DFT results

compound & space group & case & theory & remark & result & experimental value \\
\hline
cubic TiAg3LiSe4 & P-43m & - & LDA+U & without LO-TO splitting & highest-frequency Γ mode without LO–TO splitting 294 cm⁻¹ & - \\
monoclinic ZnMg3Si2O8 & Cm & +3% uniaxial strain along [001] & r2SCAN & - & lowest ω_opt(Γ) (< 0 if imaginary) 81.00 cm⁻¹ & - \\
monoclinic PtCaBaO3 & C2/m & on the lattice of BaSrPtO3 & HSE06 & - & theoretical band-gap energy 2.3 eV & - \\
orthorhombic MgPb2SSe2 & Imm2 & - & r2SCAN+SOC & doubtful: it includes the strain energy of another functional's geometry & formation enthalpy -0.8 eV per atom & - \\
Sc2InGaO6 & P-3m1 & at 6 GPa & MACE-MPA-0+D3(BJ) (machine-learned potential) & - & cell volume per atom 12 Å³/atom & - \\
rhombohedral Ag3Au2 & R-3m & - & r2SCAN & - & near-Fermi-level density of states (DOS, window half-width ≈ 0.2 eV) 0.255 states/eV per atom & - \\
LaAu4 & I4/mmm & - & r2SCAN & - & ρ0λ along c 19.89 10⁻¹⁶ Ω m² & - \\
monoclinic Ag2Cu2Ni & Cm & - & SCAN & doubtful: it includes the strain energy of another functional's geometry & excess enthalpy over a mechanical mixture of I4/m NiCu4 and I4/m NiAg4 81.58 meV/atom & - \\
cubic niobium (Nb) & Im-3m & -1.5% uniaxial strain along [001] & HSE06 & - & theoretical band-gap energy 0.0 eV & unstrained Nb (Im-3m): band gap = 0 eV (a metal, no gap) \\
orthorhombic rubidium hydrosulfide (RbHS) & Cmcm & at 3 GPa, started as Cmcm & DD-r2SCANH & - & theoretical direct band gap 5.997 eV & - \\
CaAl2Si2-type BaCd2As2 & P-3m1 & at 1 GPa & r2SCAN & - & ΔV/V0 -1.888 % & - \\
trigonal Ta3TiC2P2 & P3m1 & - & HSE03+SOC & - & near-Fermi-level density of states (DOS, window half-width ≈ 0.2 eV) 0.225 states/eV per atom & - \\
rhombohedral HfMgN2 & R-3m & -0.5% uniaxial strain along [0001] & LDA & - & cell volume per atom 11 Å³/atom & - \\
V2CSn MAX phase & P6_3/mmc & - & PBEsol & without LO-TO splitting & highest-frequency Γ mode without LO–TO splitting 695 cm⁻¹ & - \\
monoclinic Zn3Hg3SeS3Te2 & Cm & - & Stillinger-Weber (force field) & - & isotropic aggregate VS 1.970 km s⁻¹; θD^el 223.1 K & - \\
orthorhombic PtNb & Amm2 & +1% uniaxial strain along [001] & LDA & - & near-Fermi-level density of states (DOS, window half-width ≈ 0.2 eV) 1.080 states/eV per atom; energy difference ΔE with respect to the unstrained lattice 1.231 meV/atom; uniaxial normal stress (compression negative) 2.079 GPa & - \\
rhombohedral Ca4N2BrI & R-3m & - & LDA & - & cell volume per atom 20 Å³/atom & - \\
rhombohedral Ga2PtSr & R-3m & - & PBEsol & - & cell volume per atom 22 Å³/atom & - \\
orthorhombic AgNaS & Cmme & - & r2SCAN & - & cell volume per atom 24 Å³/atom & - \\
Mo2AlRh & P4/mmm & - & PET-MAD-S 1.6 (machine-learned potential) & doubtful: the cell is unstable against strain in DFT & C11 200.6 GPa; C12 327.8 GPa; C13 179.1 GPa; C33 255.4 GPa; C44 95.01 GPa & - \\
Zr3SnO & Pm-3m & - & HSE06 & - & theoretical band-gap energy 0.0 eV & - \\
hexagonal PdBaTe & P-6m2 & - & rev-vdW-DF2 & - & formation enthalpy -1.1 eV per atom & - \\
tetragonal Hg2LiBSe4 & I-4 & - & HSE06 & - & lowest ω_opt(Γ) (< 0 if imaginary) 32.63 cm⁻¹ & - \\
Al4AsP3 & Amm2 & - & PBEsol & without LO-TO splitting & highest-frequency Γ mode without LO–TO splitting 427 cm⁻¹ & - \\
orthorhombic Al3Co & Cmcm & - & EAM (force field) & - & bulk modulus K 96 GPa & - \\
cubic PtRuZrSc & F-43m & - & r2SCAN+rVV10 & - & theoretical band-gap energy 0.0 eV & - \\
orthorhombic HgPd5 & Cmmm & - & HSE06 & - & formation enthalpy -0.2 eV per atom & - \\
orthorhombic AlIn4P3Sb2 & Imm2 & - & HSE06 & - & theoretical band-gap energy 0.7 eV & - \\
cubic CuLiS & F-43m & - & DD-r2SCANH & - & theoretical direct band gap 2.360 eV & - \\
SrAgLiSi2 & I-4m2 & on the lattice of SrAgCuSi2 & PBEsol & - & bulk resistivity at room temperature 15 micro-ohm cm & - \\
orthorhombic Ru3CoY2P4 & C222 & - & r2SCAN & - & lattice parameter a 5.600 Å; b-axis lattice constant 9.608 Å; c-axis length 5.598 Å; theoretical density 7.320 g cm⁻³; average nearest-neighbour interatomic distance 2.448 Å; d_min(Co–first shell) 2.291 Å & - \\
α-MgH2 & P42/mnm & at 3 GPa & PBEsol & doubtful & basal-plane linear expansion coefficient α⊥ at 300 K -1.736 ×10⁻⁶ K⁻¹; thermodynamic Grüneisen parameter γth at 300 K 0.083 & - \\